{"compound": "HfPtCuIn", "space_group": "F-43m", "system": "neutral Hf vacancy (V_Hf), supercell size: 32 atoms, reference: pure elements", "method": "hybrid DFT (HSE06)", "remark": "doubtful: it includes the strain energy of another functional's geometry", "formation enthalpy [eV]": 1.43}
{"compound": "Ti5TaAl6", "space_group": "Cmmm", "system": "neutral Ti vacancy (V_Ti) (next to 8 Al, 1 Ta and 3 Ti), periodic cell with 36 atoms", "method": "DFT (r2SCAN)", "mean outward displacement of first-shell atoms from the defect site [Å]": -0.016, "largest displacement of a host atom [Å]": 0.043}
{"compound": "Co3PtAl4", "space_group": "P4/mmm", "system": "Ni replacing Co (Ni_Co) (site 3 of 3), on 1 of 12 sublattice sites", "method": "hybrid DFT (HSE06)", "density of states N(E) averaged over approximately EF ± 0.4 eV [states/eV per atom]": 0.242}
{"compound": "Hg2Ge2P3As", "space_group": "C2", "system": "Si substituting for P (site 2 of 2), 1 in 12", "method": "hybrid DFT (HSE06)", "calculated max. energy gap near EF [eV]": 0.422, "calculated E_LUMO − E_HOMO [eV]": 0.000}
{"compound": "Y4AgZn", "space_group": "P4/mmm", "system": "(110) surface, 12.5 Å film", "method": "optB86b-vdW", "remark": "doubtful: it includes the strain energy of another functional's geometry", "γ_surf [J m-2]": 1.09}
{"compound": "MnFe3", "space_group": "I4/mmm", "method": "DFT (r2SCAN)", "density of states N(E) averaged over approximately EF ± 0.2 eV [states/eV per atom]": 1.049, "average vF [10⁵ m/s]": 2.844, "spin polarization P close to the Fermi level [%]": -13.48, "largest single-site spin moment (m_max) [Bohr magnetons]": 2.950}
{"compound": "U2Ni12P7", "space_group": "P-6", "system": "La replacing U (La_U) (18-fold site), on 1 of 4 sublattice sites", "method": "DFT (PBEsol)", "a [Å]": 8.968, "lattice constant c [Å]": 3.668, "average distance from the dopant site to its 18 nearest neighbors [Å]": 3.017, "relative change in mean atomic volume [%]": 1.188}
{"compound": "L12 AuCu3(311) slab", "space_group": "Pm-3m", "system": "film thickness 6.7 Å", "method": "WC", "work function [eV]": 4.64}
{"compound": "Y3AlN", "space_group": "Cmcm", "system": "(110) surface, 6.8 Å film", "method": "DFT (r2SCAN)", "average distance from each atom to its closest neighbor [Å]": 2.426, "vertical distance between the film's topmost and bottommost nuclei [Å]": 5.931, "min. internuclear distance [Å]": 2.222}
{"compound": "LiO2 (lithium superoxide)", "space_group": "Pbca", "system": "(001) face, film thickness 3.7 Å", "method": "hybrid DFT (HSE06)", "conduction band minimum below the vacuum level [eV]": 4.91}
{"compound": "Cd4HgS4Se", "space_group": "P1", "system": "Cl substituting for S (site 4 of 4), 1 in 16", "method": "DFT-LDA", "remark": "doubtful: it includes the strain energy of another functional's geometry", "energy of substitution [eV]": 0.06}
{"compound": "LaCo3CuC", "space_group": "P6/mmm", "system": "N replacing C (N_C), on 1 of 6 sublattice sites", "method": "PET-MAD-S 1.6 (machine-learned potential)", "energy of substitution [eV]": -0.17}
{"compound": "elpasolite-type K2LiFeF6", "space_group": "Fm-3m", "system": "Cl substituting for F, 1 in 24", "method": "PBEsol+U", "M_tot per cell [Bohr magnetons]": 20, "largest single-site spin moment (m_max) [Bohr magnetons]": 4.271}
{"compound": "Ag4Al3GaSe8", "space_group": "P1", "method": "hybrid DFT (HSE06)", "mean atomic volume [Å³/atom]": 25.0}
{"compound": "NaLa2FeO6", "space_group": "R-3", "method": "hybrid DFT (HSE06)", "calculated max. energy gap near EF [eV]": 2.829, "calculated E_LUMO − E_HOMO [eV]": 2.829, "largest single-site spin moment (m_max) [Bohr magnetons]": 2.749}
{"compound": "Ti4NbMo3C4", "space_group": "R3m", "system": "neutral Nb-on-Mo antisite (Nb_Mo), supercell size: 24 atoms, reference: pure elements", "method": "PET-OMat-S (machine-learned potential)", "formation enthalpy [eV]": -0.28}